First-principles data

HSE06 on r²SCAN geometries run on low-density amorphous InGaZnO₄ (5.53 g/cm³), O atom (bonded to 1 In, 1 Ga and 2 Zn; 2.91 Å from the defect) at an O vacancy holding one H (charge +1; as H on metal; the missing O was bonded to 1 Ga and 2 Zn; nearest metals Ga at 1.7 Å, Zn at 1.8 Å, Zn at 2.4 Å, Zn at 3.3 Å and Zn at 3.4 Å) (remark: such values missed their lab check; a learned potential made the glass) finished: C_Q(¹⁷O) = 2.95 MHz